Calculations on the elementary step CH₂NH* → CHNH* + H* at the Hf/N-terminated (100) surface of HfN with rev-vdW-DF2 (remark: this method missed its lab check; the program warned about an electronic state) yield an activation barrier from the adsorbed reactant of 0.68 eV and an energy of the transition state relative to the gas-phase reactant of -1.30 eV.
Calculations on Al on Ge's site in alpha-quartz GeO2 (P3121) with HSE06 (remark: the host's gap may be too narrow; not checked against measurements) yield a transition level above valence band (0/-1) of 1.57 eV and a transition level below conduction band (0/-1) of 4.29 eV.
With PBE0-D3(BJ)/SMD//B3LYP-D4, we obtain for the solution-phase reaction HCl + In(OH)₂(AsH₂)(H₂O) → AsH₃ + InCl(OH)₂(H₂O) (solvent: water) (1 M in pure H2O, no dissociation, no explicit solvent waters) (remark: checked against only a few measurements) a Gibbs energy of reaction at 25 °C of -43.0 kJ/mol.
Calculations on a Si atom (bonded to 2 H and 2 Cl) of intact adsorbed SiH2Cl2 on bare RuAl(110) (coverage 1.00 per nm²) with r2SCAN on r2SCAN+rVV10 geometries (remark: at best metastable, as a reacted form is lower) yield a Bader charge of Si (ground state) of 2.72 e, a Bader charge of Si (with the core hole, counting its charge) of 1.70 e and an adsorbate's gain of Bader electrons with the core hole (which overstates the charge transfer) of 0.73.
With optB88-vdW//r2SCAN+rVV10, we obtain for the reaction O-[C4H12NSi]* + Hf(NMe2)4 → O-Hf(NMe2)3* + [C4H12NSi]NMe2 (Hf(NMe2)4 = tetrakis(dimethylamido)hafnium) at a full inhibitor layer of bis(dimethylamino)dimethylsilane (bound by SiMe2(NMe2)2 + H* → SiC4H12N* + C2H7N; 1.8 per nm²), less one molecule per cell, on amorphous Al₂O₃ surface bearing 7.2 OH groups per nm² (slab cell with a surface area of 1.11 nm²) (remark: not checked against measurements; one patch of a glass that a learned potential made; the slab has a lower form) a reaction energy (from the separated reactants to the adsorbed products) of -0.34 eV and a reaction energy (from the separated reactants to the separated products) of -0.09 eV.
With HSE06-D3(BJ)//r2SCAN+rVV10, we obtain for the reaction CH3* → CH3(g) (desorption of a radical) at a surface Ga atom on mixed-dimer (2×4) reconstruction of otherwise bare GaP(001) (with a bare neighbouring P atom, 2.36 nm² surface cell) (remark: not checked against measurements) a desorption energy of 1.39 eV.
Calculations on the nitrogen–oxygen complex (Nᵢ–Oᵢ) in diamond cubic silicon (charge 0, spin 1/2, about Cs symmetry, nucleus: Si with 1 N at 1.72 Å and 2 Si at 2.29 Å, with the most spin) with PBEsol on HSE06 geometries (remark: this charge is never the stable one; the isotropic part lacks core polarization) yield an isotropic ²⁹Si hyperfine coupling a of -130 MHz and an axial ²⁹Si hyperfine coupling b (A∥ = a + 2b) of -36.7 MHz.
Calculations on gaseous CH3CF=CH2⁺ (doublet, cation of: 2-fluoropropene) with ωB97X-D3(BJ) yield a Hirshfeld spin population on the F atom of 0.09 and a Hirshfeld spin population on the CH3 group of 0.07.
With r2SCAN+rVV10//rev-vdW-DF2, we obtain for the reaction MeCpH* → (MeCp)* + H* on Pt(111) (MeCpH: 1-methylcyclopentadiene) (remark: the same calculation in rev-vdW-DF2 missed its lab check) an activation barrier from the adsorbed reactant of 0.75 eV and an energy of the transition state relative to the gas-phase reactant of -2.15 eV.
Calculations on nickel on the hafnium site (Ni(Hf)) in monoclinic hafnium oxide (P2₁/c, no. 14) (M_tot = 2 μ_B at q = -2, M_tot = 1 μ_B at q = -3) with HISS (remark: a lower electronic state was found; the host also self-traps holes; such values missed their lab check) yield a vertical emission energy if radiative (hole capture at charge -3) of 4.44 eV.
With rev-vdW-DF2, we obtain for HBr on unpassivated CoSi₂(111), Si-Co-Si trilayer-terminated (molecular adsorbate, areal density 0.91 nm⁻²) (remark: not checked against measurements; at best metastable, as a reacted form is lower in r2SCAN+rVV10) an adsorption energy (negative if bound) of -0.23 eV.
With r²SCAN, we obtain for a Si_3≡C• defect near the interface of SiO₂ on the polar faces of 4H-SiC (0.8 Å into the 4H-SiC from interface 2, the C face, (000-1), of 4H-SiC against SiO2, total charge 0, reaction: C• + NH3 → C-NH2 + H) (remark: one path at one site in one model; not checked against measurements) an energy of the initial state relative to the neutral dangling bond alone and NH3 in the gas of -0.73 eV, an energy of the transition state relative to the neutral dangling bond alone and NH3 in the gas of 2.60 eV and an energy of the final state relative to the neutral dangling bond alone and NH3 in the gas of 1.72 eV.
Calculations on a Zn atom (bonded to 4 O; 3.41 Å from the defect) at an O vacancy holding two H (charge +2; as one H on metal and a hydroxyl; the missing O was bonded to 2 In and 1 Ga; nearest metals In at 2.1 Å, In at 2.4 Å, Ga at 2.4 Å, Ga at 3.2 Å and Zn at 3.5 Å) in amorphous indium gallium zinc oxide with an atomic ratio of In:Ga:Zn = 3:1:2 with r²SCAN (remark: such values missed their lab check; a learned potential made the glass) yield a quadrupole coupling C_Q of ⁶⁷Zn of 27.1 MHz and a field-gradient asymmetry η of 0.64.
Calculations on titanium on the gallium site (Ti(Ga)) in hexagonal gallium nitride (M_tot = 0 μ_B at q = +1, M_tot = 1 μ_B at q = 0) with DD-r2SCAN (remark: such values missed their lab check) yield a relaxation energy (charge +1, from the geometry of charge 0) of 0.74 eV, a Huang Rhys factor (charge +1, from the geometry of charge 0) of 11, an effective phonon energy (charge +1, along the +1/0 configuration coordinate) of 65 meV, a relaxation energy (charge 0, from the geometry of charge +1) of 0.72 eV, a Huang Rhys factor (charge 0, from the geometry of charge +1) of 11 and an effective phonon energy (charge 0, along the +1/0 configuration coordinate) of 60 meV.
Calculations on Y2Ni12As7 (P-6) (r2SCAN structure) with r²SCAN yield a product ρλ of resistivity and mean free path (constant mean free path, along a) of 49.1 ×10⁻¹⁶ Ω m², a product ρλ of resistivity and mean free path (constant mean free path, along c) of 14.4 ×10⁻¹⁶ Ω m² and a product ρλ of resistivity and mean free path (constant mean free path, from the conductivity's mean over directions) of 27.2 ×10⁻¹⁶ Ω m².
With RPBE on rescaled r2SCAN geometries, we obtain for a free-standing (100) nanofilm (thickness 1.94 nm) of rhodium aluminide (Pm3̄m, no. 221) (13-layer slab, Al-terminated on both sides) a density of states at the Fermi level of 0.480 states/(eV atom).